First-principles data

| compound | symmetry | case | method | remark | electron work function [eV] |
|---|---|---|---|---|---|
| AgIn4 | I4/m | (110) surface, 19.5 Å film | DFT (PBEsol) | doubtful: the cells may differ in a second way, such as a distortion that only some of them made, so their differences needn't come from the stated change | 3.98 |
| Ta4NbGe3 | I4/mcm | (100) surface, 10.1 Å film | HISS | - | 4.46 |
| RbKN4 | C2/m | (010) surface, 4.4 Å film | r2SCAN+SOC | - | 1.29 |
| Rh2CoSe6 | C2/m | (110) surface, 14.3 Å film | r2SCAN meta-GGA | - | 5.43 |
| ZnCoIr2 | - | film with its surfaces parallel to the (100) planes, approximately 9 Å thick | r2SCAN meta-GGA | doubtful | 4.97 |
| PdRhScMg | - | film with its surfaces parallel to the (110) planes, approximately 11 Å thick | DFT-LDA | - | 4.26 |
| Pd2YSi2 | - | film with its surfaces parallel to the (100) planes, about 8 Å thick, with gold in place of the outermost palladium | r2SCAN meta-GGA | - | 4.44 |
| Ge2SnTe4 | C2/m | (110) surface, 3.9 Å film | MS1 | doubtful | 4.62 |
| ScNiSn | F-43m | (110) surface, 8.6 Å film | r2SCAN meta-GGA | - | 3.74 |
| AlV8Ge2 | C2/m, monoclinic | (110) facet, 7.9 Å thick film | WC | - | 3.57 |
| AlZn2PdPt2Ti3 | Amm2, orthorhombic | (010) facet, 12.8 Å thick film | DFT-LDA | - | 4.10 |
| NiNb5 | Cmmm, orthorhombic | (010) facet, 13.2 Å thick film | HSE06 hybrid DFT | - | 4.49 |